Calculated properties

| Compound | Space group | System | Functional | Remark | Result |
|---|---|---|---|---|---|
| ScCuZrSe$_{4}$ | Imma, No. 74 | yttrium incorporated on the scandium sublattice (Y$_\text{Sc}$), 1 in every 4 substituted | HSE06 | - | theoretical largest spacing between adjacent energy levels near the Fermi level 0.565 eV; theoretical HOMO-LUMO gap 0.565 eV |
| Ti4PdS8 | I-4m2 | neutral Pd-on-Ti antisite, 26-atom cell | r2SCAN | - | average outward displacement of the defect's nearest neighbors 0.007 Å; largest host-atom relaxation distance 0.099 Å |
| Ru4IrRh3Co2 | C2 | - | PBEsol | - | V/N 12.9 Å³ per atom |
| (110) Ti$_{2}$Pt$_{2}$GaSb surface | I$\bar{4}$2d, No. 122 | 4.3 Å thin film | r2SCAN | - | surface energy 1.70 J m⁻² |
| Sc6As2S | C2/m | - | PET-OMAD-S (machine-learned potential) | without LO-TO splitting | highest Γ-point phonon frequency 388 cm^-1 |
| (110) TaPt surface | P4/nmm, No. 129 | 9.4 Å thin film | HSE12s | - | workfunction 4.77 eV |
| TiMoSe$_{4}$ | C2/m, No. 12 | - | r²SCAN+rVV10 | - | theoretical VBM–CBM gap 0.00 eV |
| Sn$_{2}$InSbSe$_{5}$ | P2$_{1}$, No. 4 | thallium incorporated on the tin sublattice (Tl$_\text{Sn}$) (2-fold site), 1 in every 8 substituted | SevenNet-l3i5 (machine-learned potential) | doubtful: it includes the strain energy of another functional's geometry | ΔE$_{sub}$ -0.26 eV |
| Rb2ThPbS4 | P2/m | Sn substituting for Pb, 1 in 4 | PBEsol | - | theoretical largest spacing between adjacent energy levels near the Fermi level 1.541 eV; theoretical HOMO-LUMO gap 1.541 eV |
| RbMg$_{4}$Sb$_{3}$ | R$\bar{3}$m, No. 166 | neutral interstitial rubidium (Rb$_\text{i}$), 32-site supercell, all Δμ = 0 relative to the elemental phases | r2SCAN | - | formation enthalpy 1.86 eV |
| FePd2Au | P4/mmm | (110) surface, 5.9 Å film | HSE06 | doubtful: the run may have ended in a false, metastable or unconverged electronic or spin state | maximum site-projected spin moment 3.571 μ_B |
| Sc$_{3}$GeN | P4/mbm, No. 127 | - | PBEsol | - | min. optical phonon freq. at Γ (imag. as negative) 95.09 cm^-1 |